Relaxed structures from a DFT study of a Mo vacancy near the interface of amorphous HfO2 on monolayer MoS2

They can include metastable forms and reference structures, such as a clean host or a free molecule. Learned potentials proposed many of the starting structures, and made any amorphous part.

A periodic cell (H8Hf46Mo15O96S32, charge +1, net moment 1 μB), relaxed in r2SCAN+rVV10:
197
Lattice="12.6898 0 0 0 10.9897 0 0 0 19.6023" pbc="T T T"
S 3.405 9.413 1.537
S 8.172 1.387 1.601
S 11.393 1.364 1.641
S 9.77 4.106 1.58
S 1.841 6.772 1.645
S 8.119 6.876 1.584
S 11.367 6.853 1.559
S 9.757 9.63 1.57
S 0.304 9.659 1.614
S 0.296 4.064 1.668
S 6.535 4.095 1.67
S 4.952 6.81 1.703
S 6.502 9.651 1.651
S 5.006 1.354 1.755
S 3.413 4.025 1.782
S 2.009 1.27 2.084
Mo 9.756 0.453 3.139
Mo 9.743 5.963 3.106
Mo 1.851 8.645 3.139
Mo 8.148 8.711 3.136
Mo 11.36 8.699 3.109
Mo 6.588 0.529 3.194
Mo 8.191 3.218 3.158
Mo 11.337 3.207 3.18
Mo 0.224 5.926 3.179
Mo 6.594 5.948 3.198
Mo 4.929 8.653 3.208
Mo 0.213 0.467 3.285
Mo 5.035 3.196 3.343
Mo 3.397 5.902 3.272
Mo 1.797 3.21 3.369
S 8.216 1.402 4.721
S 11.265 1.385 4.737
S 9.753 4.163 4.707
S 8.192 6.899 4.704
S 11.296 6.876 4.651
S 0.258 9.561 4.718
S 3.408 9.554 4.698
S 6.554 9.637 4.721
S 9.766 9.585 4.654
S 0.151 4.147 4.795
S 6.678 4.16 4.778
S 5.017 6.842 4.778
S 1.78 6.859 4.758
S 5.147 1.446 4.881
S 3.429 4.119 4.907
S 1.886 1.343 4.955
O 1.67 1.595 6.515
H 8.824 10.027 6.711
H 11.078 7.467 7.031
H 8.828 3.444 7.149
O 11.675 10.688 7.223
O 11.731 2.634 7.371
H 6.213 5.472 7.405
O 11.961 7.558 7.41
O 8.926 10.732 7.359
Hf 10.461 1.191 7.508
O 6.628 6.346 7.53
O 1.368 4.818 7.569
O 3.436 6.671 7.609
O 5.25 3.982 7.758
O 4.129 9.913 7.843
O 8.739 2.851 7.916
O 1.733 9.88 7.948
Hf 3.462 4.749 8.146
O 5.024 1.173 8.215
Hf 2.938 0.669 8.297
Hf 0.718 2.964 8.322
O 10.946 5.016 8.435
Hf 12.502 9.37 8.368
O 7.391 8.979 8.529
Hf 6.466 2.654 8.632
O 2.808 2.798 8.579
Hf 12.671 5.927 8.584
Hf 3.079 8.313 8.578
Hf 5.84 10.282 8.8
O 1.123 7.617 9.052
O 7.348 0.714 9.238
O 0.865 1.19 9.228
Hf 7.05 7.037 9.277
O 10.292 0.724 9.418
O 10.56 8.846 9.432
Hf 8.95 10.039 9.423
O 8.979 6.436 9.45
O 5.097 8.046 9.523
Hf 9.468 4.412 9.645
O 7.333 4.455 9.581
O 0.588 4.211 9.937
O 3.555 5.274 10.128
O 3.001 0.217 10.251
O 0.247 9.793 10.325
O 5.797 2.57 10.502
O 12.12 6.54 10.507
O 11.029 3.193 10.573
O 2.877 8.29 10.706
O 5.615 10.594 10.732
O 8.307 8.529 10.875
O 8.435 2.681 10.982
Hf 10.083 7.355 10.964
Hf 0.993 0.559 11.134
O 6.286 6.224 11.099
Hf 4.405 6.959 11.226
Hf 0.707 8.044 11.181
Hf 10.17 1.577 11.306
O 8.728 10.943 11.311
Hf 6.954 1.075 11.399
O 10.146 5.337 11.399
Hf 2.8 4.006 11.643
Hf 6.692 4.172 11.571
Hf 12.085 4.665 11.656
Hf 3.881 10.206 11.82
O 1.393 5.396 12.023
O 1.719 2.317 12.058
O 11.503 8.306 12.137
O 11.924 0.803 12.193
O 4.756 4.195 12.36
O 5.025 8.578 12.421
O 1.891 10.251 12.421
Hf 8.134 9.31 12.774
O 4.381 0.621 13.03
O 6.746 2.426 13.018
O 8.06 4.694 13.028
O 9.17 7.403 13.004
O 1.393 7.893 13.018
O 3.616 6.51 13.093
O 6.955 10.865 13.139
O 9.675 1.709 13.285
O 12.2 3.573 13.371
O 9.821 9.855 13.539
O 2.661 4.025 13.722
O 12.068 6.16 13.655
Hf 1.651 6.101 14.024
Hf 11.043 0.381 14.148
Hf 10.937 7.959 14.087
Hf 1.194 2.581 14.179
O 5.898 5.962 14.201
Hf 8.413 3.03 14.285
Hf 4.888 7.745 14.297
Hf 5.763 0.895 14.437
Hf 7.935 6.302 14.399
O 7.042 8.323 14.365
Hf 1.48 9.475 14.368
Hf 4.543 4.482 14.505
O 12.135 9.619 14.539
O 1.601 0.554 14.653
O 3.433 9.111 14.81
O 4.661 2.499 15.147
O 9.873 6.178 15.147
Hf 11.442 4.792 15.192
O 0.814 4.573 15.338
O 12.329 1.766 15.361
O 1.217 7.567 15.37
O 7.398 1.787 15.518
O 10.067 3.277 15.459
O 7.679 4.541 15.508
O 3.318 5.866 15.47
O 5.582 10.33 15.674
O 10.063 0.556 15.825
O 9.827 8.721 15.882
O 2.131 2.604 16.114
O 5.115 7.822 16.327
O 11.867 6.565 16.415
O 7.733 6.951 16.476
O 5.166 4.516 16.602
Hf 6.944 8.904 16.594
O 1.529 9.689 16.628
Hf 1.159 0.725 16.729
Hf 3.778 9.52 16.837
Hf 11.103 2.092 17.062
Hf 4.113 2.456 17.118
Hf 10.054 7.129 17.125
O 7.962 10.528 17.145
O 11.707 4.094 17.174
O 3.224 0.54 17.297
Hf 1.098 3.994 17.319
Hf 7.097 5.079 17.339
Hf 0.702 7.751 17.256
O 11.96 0.126 17.406
Hf 10.143 10.194 17.382
Hf 7.633 1.551 17.492
Hf 3.678 6.002 17.456
O 1.496 5.942 17.85
O 2.939 7.921 17.779
O 5.697 1.598 17.917
O 11.497 8.479 17.944
O 0.427 2.213 18.028
O 7.751 3.437 18.111
O 3.122 4.012 18.056
O 9.637 1.256 18.213
O 9.051 5.674 18.238
O 5.531 9.399 18.152
O 8.848 8.533 18.28
O 5.553 6.099 18.5
H 5.726 10.211 18.64
H 9.432 4.897 18.666
H 5.699 6.867 19.067
H 8.739 8.336 19.217

A periodic cell (H8Hf46Mo15O96S32, charge +2), relaxed in r2SCAN+rVV10:
197
Lattice="12.6898 0 0 0 10.9897 0 0 0 19.6023" pbc="T T T"
S 11.056 1.306 1.492
S 0.034 4.023 1.522
S 9.518 4.036 1.509
S 1.65 6.741 1.55
S 11.119 6.765 1.486
S 0.067 9.507 1.472
S 9.511 9.539 1.532
S 1.521 1.299 1.552
S 7.89 1.291 1.566
S 6.368 4.07 1.596
S 7.907 6.798 1.572
S 4.773 1.361 1.702
S 3.206 4.02 1.661
S 4.772 6.78 1.664
S 6.313 9.557 1.679
S 3.242 9.848 2.22
Mo 12.677 0.407 2.989
Mo 11.139 8.619 3.033
Mo 9.535 0.369 3.079
Mo 7.97 3.135 3.107
Mo 11.107 3.132 3.067
Mo 0.013 5.86 3.076
Mo 9.532 5.868 3.065
Mo 1.503 8.488 3.129
Mo 7.956 8.626 3.146
Mo 1.55 3.124 3.18
Mo 4.842 3.136 3.182
Mo 3.19 5.882 3.206
Mo 6.38 5.866 3.187
Mo 6.389 0.433 3.262
Mo 4.89 8.489 3.271
S 3.147 9.784 4.312
S 1.592 1.333 4.603
S 11.128 1.301 4.613
S 9.561 4.059 4.647
S 11.106 6.792 4.592
S 0.007 9.543 4.607
S 9.595 9.517 4.619
S 8.055 1.329 4.691
S 3.19 4.002 4.738
S 6.436 4.031 4.737
S 12.642 4.068 4.656
S 1.552 6.747 4.731
S 8.008 6.781 4.69
S 4.92 1.309 4.792
S 4.799 6.717 4.818
S 6.417 9.522 4.8
H 9.078 10.077 6.719
O 2.358 2.032 7.146
H 11.065 7.448 7.144
H 8.991 3.427 7.166
O 11.789 10.662 7.219
O 11.965 2.6 7.299
O 9.056 10.821 7.33
H 6.222 5.452 7.429
O 12.001 7.533 7.362
O 6.626 6.338 7.504
O 3.535 6.664 7.546
Hf 10.64 1.208 7.586
O 1.498 4.786 7.566
O 5.233 3.907 7.739
O 4.212 9.819 7.764
O 8.887 2.812 7.911
O 1.81 9.797 7.905
O 5.059 1.116 8.238
Hf 3.505 4.767 8.234
Hf 2.995 0.532 8.293
Hf 0.938 2.88 8.318
O 10.922 5.01 8.327
Hf 12.559 9.309 8.395
O 7.469 9.003 8.461
Hf 6.489 2.614 8.645
Hf 0.008 5.842 8.559
Hf 3.162 8.243 8.61
Hf 5.878 10.236 8.828
O 1.201 7.54 9.021
O 7.403 0.702 9.22
Hf 7.108 7.071 9.241
O 0.942 1.131 9.262
O 9.015 6.454 9.41
O 10.603 8.866 9.384
Hf 8.997 10.079 9.412
O 10.408 0.712 9.461
O 2.883 3.212 9.509
O 7.377 4.422 9.526
O 5.191 8.111 9.539
Hf 9.513 4.422 9.606
O 0.505 4.277 9.879
O 3.596 5.586 10.102
O 3.066 0.183 10.285
O 0.349 9.725 10.335
O 12.101 6.568 10.428
O 5.843 2.567 10.502
O 11.034 3.21 10.564
O 2.958 8.305 10.744
O 8.346 8.566 10.837
O 5.695 10.6 10.759
Hf 10.119 7.375 10.933
O 8.462 2.682 10.999
O 6.401 6.253 11.062
Hf 1.061 0.543 11.173
Hf 0.787 7.955 11.163
Hf 10.215 1.597 11.331
Hf 4.514 6.983 11.291
O 8.776 10.964 11.306
Hf 7.001 1.095 11.42
Hf 2.83 4.014 11.401
O 10.165 5.361 11.369
Hf 6.746 4.195 11.536
Hf 12.109 4.696 11.627
Hf 3.943 10.211 11.839
O 1.426 5.465 11.934
O 1.695 2.331 12.056
O 11.549 8.291 12.114
O 11.958 0.783 12.201
O 4.774 4.313 12.235
O 5.144 8.623 12.462
O 1.977 10.278 12.471
Hf 8.174 9.332 12.757
O 4.451 0.651 13.029
O 6.756 2.474 13.025
O 8.098 4.716 13.019
O 9.192 7.427 12.978
O 1.415 7.918 13.021
O 3.667 6.588 13.139
O 7.044 10.915 13.175
O 9.721 1.725 13.304
O 12.223 3.602 13.354
O 9.871 9.866 13.52
O 2.695 4.052 13.647
O 12.109 6.175 13.623
Hf 1.703 6.102 13.972
Hf 10.98 7.971 14.049
Hf 11.099 0.385 14.145
Hf 1.243 2.624 14.127
O 5.935 5.99 14.184
Hf 8.449 3.058 14.272
Hf 4.949 7.792 14.322
Hf 5.805 0.925 14.438
Hf 4.551 4.503 14.417
Hf 7.971 6.322 14.381
O 7.104 8.358 14.387
Hf 1.526 9.489 14.369
O 12.173 9.614 14.558
O 1.629 0.576 14.658
O 3.484 9.146 14.825
O 4.706 2.548 15.126
O 9.912 6.204 15.121
Hf 11.486 4.814 15.154
O 0.855 4.596 15.307
O 12.369 1.797 15.353
O 1.311 7.566 15.366
O 7.438 1.828 15.523
O 10.102 3.308 15.459
O 7.732 4.566 15.509
O 3.346 5.838 15.467
O 5.632 10.348 15.68
O 10.101 0.579 15.823
O 9.822 8.76 15.883
O 2.186 2.634 16.104
O 11.904 6.616 16.364
O 5.167 7.838 16.359
O 7.767 6.969 16.47
O 5.207 4.544 16.611
Hf 7.015 8.941 16.576
O 1.567 9.713 16.635
Hf 1.201 0.757 16.71
Hf 3.822 9.555 16.837
Hf 11.143 2.133 17.035
Hf 4.154 2.508 17.092
Hf 10.082 7.148 17.089
O 11.754 4.137 17.155
Hf 0.739 7.775 17.22
O 7.999 10.576 17.187
O 3.266 0.57 17.3
Hf 1.146 4.03 17.28
Hf 7.113 5.113 17.318
O 11.994 0.163 17.421
Hf 3.724 6.031 17.427
Hf 10.179 10.222 17.358
Hf 7.67 1.604 17.486
O 1.534 5.974 17.844
O 2.997 7.962 17.821
O 5.727 1.622 17.924
O 11.518 8.496 17.939
O 0.47 2.26 18.023
O 3.165 4.048 18.062
O 9.669 1.329 18.214
O 7.746 3.487 18.159
O 9.096 5.707 18.242
O 5.582 9.461 18.166
O 8.854 8.539 18.254
O 5.59 6.182 18.533
H 5.788 10.34 18.52
H 9.477 4.884 18.571
H 5.747 7.093 18.818
H 8.72 8.296 19.174

A periodic cell (H8Hf46Mo15O96S32, charge +3, net moment 1 μB), relaxed in r2SCAN+rVV10:
197
Lattice="12.6898 0 0 0 10.9897 0 0 0 19.6023" pbc="T T T"
S 1.505 1.429 1.535
S 7.861 1.411 1.52
S 11.035 1.423 1.502
S 9.466 4.147 1.505
S 12.648 4.154 1.508
S 1.571 6.861 1.529
S 7.852 6.902 1.517
S 11.065 6.891 1.473
S 0.001 9.659 1.477
S 9.467 9.663 1.506
S 3.133 4.117 1.592
S 6.283 4.148 1.551
S 4.686 6.896 1.595
S 3.146 9.632 1.573
S 6.256 9.665 1.59
S 4.663 1.371 1.664
Mo 12.623 0.509 3.045
Mo 9.467 5.991 3.045
Mo 11.087 8.731 3.023
Mo 6.311 0.519 3.138
Mo 9.466 0.492 3.064
Mo 1.504 3.234 3.116
Mo 4.744 3.216 3.15
Mo 7.891 3.243 3.077
Mo 11.054 3.249 3.07
Mo 3.125 5.956 3.14
Mo 6.301 5.986 3.112
Mo 12.641 5.988 3.066
Mo 1.58 8.705 3.059
Mo 7.877 8.731 3.081
Mo 4.693 8.699 3.163
S 1.587 1.359 4.529
S 11.039 1.416 4.624
S 9.478 4.177 4.627
S 12.614 4.171 4.644
S 7.908 6.905 4.64
S 11.043 6.911 4.585
S 3.132 9.628 4.643
S 9.506 9.622 4.581
S 12.672 9.648 4.586
S 4.786 1.421 4.728
S 7.923 1.429 4.656
S 3.124 4.112 4.701
S 6.343 4.16 4.674
S 1.526 6.896 4.663
S 4.723 6.861 4.706
S 6.316 9.65 4.688
H 9.076 10.132 6.686
O 2.349 1.992 7.148
H 11.057 7.452 7.147
H 8.944 3.447 7.232
O 11.844 10.736 7.237
O 9.083 10.839 7.341
H 6.256 5.423 7.434
O 11.992 7.516 7.383
O 11.868 2.774 7.463
O 6.683 6.293 7.531
Hf 10.647 1.236 7.615
O 1.542 4.786 7.581
O 3.586 6.623 7.581
O 5.262 3.872 7.764
O 4.239 9.798 7.782
O 1.829 9.768 7.922
O 8.849 2.81 7.96
O 5.085 1.088 8.236
Hf 3.015 0.502 8.289
Hf 0.973 2.864 8.347
Hf 3.55 4.744 8.272
O 10.831 4.998 8.276
Hf 12.571 9.322 8.38
Hf 0.094 5.857 8.547
O 7.509 8.959 8.458
Hf 3.202 8.222 8.598
Hf 6.498 2.567 8.665
Hf 5.915 10.192 8.823
O 1.233 7.494 9.006
O 7.423 0.664 9.234
O 0.923 1.111 9.268
O 9.128 6.368 9.347
Hf 7.161 7.017 9.263
O 10.635 8.85 9.376
Hf 9.022 10.046 9.403
O 10.417 0.691 9.468
O 2.84 3.201 9.536
O 5.246 8.067 9.528
O 7.373 4.43 9.594
Hf 9.444 4.314 9.736
O 0.419 4.282 9.82
O 3.678 5.513 10.153
O 3.076 0.177 10.287
O 0.368 9.7 10.318
O 12.124 6.546 10.412
O 5.862 2.526 10.524
O 11.036 3.166 10.595
O 2.985 8.28 10.712
O 8.386 8.492 10.818
O 5.711 10.556 10.752
Hf 10.169 7.346 10.938
O 8.495 2.656 10.983
O 6.436 6.237 11.107
Hf 1.084 0.517 11.176
Hf 0.806 7.944 11.159
Hf 4.549 6.986 11.285
O 8.795 10.91 11.306
Hf 7.016 1.041 11.429
Hf 10.249 1.532 11.36
O 10.182 5.332 11.394
Hf 2.901 3.958 11.461
Hf 6.739 4.155 11.598
Hf 12.129 4.663 11.649
Hf 3.961 10.201 11.846
O 1.454 5.369 11.924
O 1.721 2.29 12.068
O 11.577 8.259 12.114
O 11.981 0.732 12.212
O 4.813 4.217 12.305
O 5.146 8.607 12.474
O 1.99 10.224 12.459
Hf 8.199 9.274 12.757
O 4.487 0.644 13.017
O 6.804 2.415 13.034
O 8.13 4.66 13.032
O 9.223 7.379 12.979
O 1.441 7.861 13.005
O 3.689 6.537 13.113
O 7.061 10.853 13.173
O 9.734 1.667 13.314
O 12.238 3.544 13.355
O 9.89 9.813 13.526
O 12.126 6.114 13.592
O 2.725 3.999 13.678
Hf 1.735 6.052 13.968
Hf 1.263 2.573 14.142
Hf 11.001 7.917 14.067
Hf 11.119 0.33 14.167
O 5.955 5.934 14.19
Hf 8.474 3.006 14.3
Hf 4.962 7.735 14.324
Hf 5.837 0.875 14.45
Hf 7.99 6.276 14.388
O 7.122 8.305 14.377
Hf 1.549 9.437 14.367
Hf 4.582 4.445 14.47
O 12.195 9.562 14.56
O 1.645 0.525 14.659
O 3.507 9.106 14.824
Hf 11.508 4.764 15.15
O 9.929 6.148 15.119
O 4.732 2.482 15.156
O 0.875 4.551 15.305
O 12.387 1.747 15.365
O 1.341 7.516 15.352
O 7.456 1.775 15.544
O 10.128 3.257 15.469
O 7.743 4.518 15.517
O 3.377 5.813 15.464
O 5.657 10.305 15.686
O 10.119 0.529 15.836
O 9.849 8.709 15.885
O 2.202 2.581 16.113
O 11.925 6.593 16.318
O 5.188 7.792 16.352
O 7.791 6.923 16.471
O 5.223 4.495 16.619
Hf 7.034 8.893 16.578
O 1.586 9.662 16.628
Hf 1.217 0.705 16.717
Hf 3.842 9.503 16.841
Hf 11.163 2.088 17.049
Hf 4.169 2.441 17.117
Hf 10.108 7.097 17.09
O 11.773 4.101 17.155
Hf 0.763 7.729 17.212
O 8.021 10.523 17.201
O 3.28 0.517 17.311
Hf 1.163 3.982 17.282
Hf 7.135 5.069 17.329
O 12.013 0.113 17.43
Hf 3.741 5.983 17.435
Hf 10.2 10.17 17.373
Hf 7.686 1.55 17.513
O 1.549 5.925 17.837
O 3.013 7.909 17.81
O 11.549 8.436 17.941
O 5.744 1.569 17.966
O 0.483 2.214 18.033
O 3.181 3.996 18.065
O 9.689 1.281 18.227
O 7.764 3.439 18.166
O 9.117 5.657 18.239
O 5.605 9.398 18.159
O 8.893 8.487 18.261
O 5.609 6.133 18.528
H 5.807 10.27 18.532
H 9.499 4.834 18.565
H 5.764 7.04 18.83
H 8.75 8.226 19.176

A periodic cell (H8Hf46Mo15O96S32, charge +3, net moment 1 μB), relaxed in r2SCAN+rVV10:
197
Lattice="12.6898 0 0 0 10.9897 0 0 0 19.6023" pbc="T T T"
S 7.966 1.372 1.542
S 11.15 1.376 1.487
S 0.071 4.133 1.496
S 9.586 4.115 1.497
S 11.181 6.851 1.482
S 0.132 9.606 1.51
S 9.577 9.619 1.516
S 1.579 1.422 1.556
S 4.883 1.47 1.634
S 3.264 4.139 1.615
S 6.44 4.171 1.567
S 1.702 6.86 1.568
S 7.967 6.881 1.554
S 4.818 6.894 1.668
S 6.35 9.642 1.663
S 3.277 10.092 2.472
Mo 11.192 8.692 3.036
Mo 0.018 0.467 3.058
Mo 9.596 0.456 3.062
Mo 1.605 3.235 3.109
Mo 4.907 3.218 3.129
Mo 8.029 3.219 3.085
Mo 11.172 3.209 3.058
Mo 0.068 5.94 3.079
Mo 9.59 5.95 3.052
Mo 8.008 8.71 3.12
Mo 6.45 0.516 3.227
Mo 3.245 5.97 3.197
Mo 6.437 5.955 3.169
Mo 1.565 8.579 3.177
Mo 4.939 8.586 3.289
S 1.7 1.362 4.503
S 3.214 9.741 4.513
S 11.156 1.393 4.628
S 0.026 4.124 4.645
S 9.614 4.138 4.631
S 11.155 6.862 4.589
S 0.034 9.605 4.648
S 9.637 9.599 4.601
S 4.961 1.392 4.739
S 8.103 1.412 4.668
S 3.245 4.067 4.692
S 6.485 4.11 4.705
S 1.602 6.809 4.75
S 8.061 6.867 4.673
S 4.867 6.787 4.814
S 6.485 9.609 4.784
H 9.054 10.123 6.683
O 2.293 1.987 7.122
H 8.898 3.454 7.221
H 11.015 7.458 7.153
O 11.811 10.752 7.244
O 9.049 10.834 7.334
H 6.226 5.433 7.43
O 11.949 7.524 7.389
O 11.821 2.79 7.476
O 6.642 6.309 7.525
Hf 10.602 1.247 7.605
O 1.506 4.792 7.573
O 3.545 6.64 7.564
O 4.201 9.801 7.745
O 5.225 3.886 7.757
O 1.793 9.77 7.896
O 8.804 2.82 7.953
O 5.037 1.096 8.236
Hf 2.975 0.509 8.275
Hf 0.933 2.872 8.34
Hf 3.514 4.757 8.259
O 10.796 5.006 8.27
Hf 12.532 9.33 8.378
Hf 0.058 5.864 8.543
O 7.467 8.97 8.453
Hf 3.165 8.232 8.595
Hf 6.457 2.576 8.655
Hf 5.871 10.202 8.812
O 1.198 7.501 9
O 7.381 0.672 9.22
O 0.898 1.118 9.26
O 9.088 6.38 9.341
Hf 7.123 7.03 9.259
O 10.596 8.864 9.373
Hf 8.98 10.057 9.396
O 10.371 0.707 9.457
O 2.808 3.208 9.515
O 5.201 8.083 9.519
O 7.334 4.441 9.586
Hf 9.405 4.325 9.728
O 0.39 4.289 9.818
O 3.634 5.528 10.137
O 3.042 0.169 10.27
O 0.337 9.706 10.311
O 12.084 6.554 10.404
O 5.823 2.537 10.514
O 10.998 3.179 10.589
O 2.945 8.285 10.71
O 5.676 10.565 10.743
O 8.345 8.503 10.813
Hf 10.129 7.357 10.934
O 8.456 2.668 10.973
O 6.395 6.25 11.097
Hf 1.049 0.525 11.17
Hf 0.768 7.947 11.155
Hf 4.507 6.992 11.282
O 8.754 10.922 11.298
Hf 6.975 1.053 11.421
Hf 10.211 1.544 11.351
Hf 2.857 3.971 11.447
O 10.142 5.343 11.387
Hf 6.699 4.166 11.588
Hf 12.089 4.675 11.644
Hf 3.928 10.21 11.839
O 1.415 5.389 11.914
O 1.687 2.3 12.055
O 11.54 8.268 12.107
O 11.944 0.741 12.199
O 4.769 4.237 12.289
O 5.111 8.616 12.466
O 1.958 10.238 12.454
Hf 8.161 9.287 12.751
O 4.456 0.657 13.003
O 6.765 2.43 13.023
O 8.088 4.676 13.023
O 9.186 7.392 12.974
O 1.402 7.875 13
O 3.651 6.552 13.111
O 7.025 10.867 13.168
O 9.698 1.682 13.305
O 12.204 3.556 13.346
O 9.853 9.826 13.518
O 12.087 6.126 13.586
O 2.685 4.014 13.664
Hf 1.695 6.065 13.963
Hf 1.227 2.586 14.134
Hf 10.962 7.93 14.063
Hf 11.081 0.344 14.159
O 5.916 5.948 14.181
Hf 8.437 3.022 14.29
Hf 4.927 7.751 14.32
Hf 5.8 0.889 14.444
Hf 7.952 6.289 14.383
O 7.085 8.317 14.372
Hf 1.512 9.451 14.361
Hf 4.541 4.462 14.46
O 1.609 0.539 14.649
O 12.158 9.575 14.551
O 3.471 9.119 14.815
O 4.693 2.498 15.142
Hf 11.47 4.778 15.145
O 9.89 6.161 15.114
O 0.838 4.564 15.299
O 1.303 7.53 15.345
O 12.351 1.76 15.354
O 7.423 1.787 15.529
O 10.091 3.27 15.459
O 7.705 4.531 15.511
O 3.336 5.824 15.459
O 5.618 10.315 15.678
O 10.083 0.541 15.826
O 9.811 8.721 15.878
O 2.164 2.595 16.102
O 11.886 6.61 16.309
O 5.15 7.805 16.349
O 7.752 6.937 16.467
O 5.184 4.512 16.611
Hf 6.997 8.907 16.576
O 1.55 9.676 16.619
Hf 1.18 0.719 16.709
Hf 3.805 9.517 16.833
Hf 11.126 2.1 17.042
Hf 4.132 2.458 17.105
O 11.735 4.115 17.148
Hf 10.069 7.111 17.087
Hf 0.723 7.744 17.205
O 7.984 10.537 17.189
O 3.242 0.53 17.305
Hf 1.125 3.995 17.278
Hf 7.096 5.082 17.325
O 11.979 0.125 17.419
Hf 3.7 5.997 17.43
Hf 10.163 10.185 17.367
Hf 7.654 1.565 17.498
O 1.509 5.942 17.832
O 2.976 7.926 17.807
O 5.71 1.583 17.933
O 11.511 8.45 17.935
O 0.447 2.227 18.023
O 3.14 4.011 18.056
O 9.656 1.292 18.215
O 7.73 3.452 18.153
O 9.077 5.672 18.235
O 5.567 9.412 18.161
O 8.853 8.506 18.256
O 5.563 6.147 18.532
H 5.775 10.283 18.535
H 9.458 4.852 18.571
H 5.72 7.056 18.824
H 8.719 8.258 19.176
